GGA-PBE gives In3Al2As2Sb3 (Imm2) (-1.5% biaxial strain in the (001) plane) a largest As–ligand distance in the first coordination shell of 2.690 angstrom and an ε⊥ (normal to the (001) plane) of 1.555 %.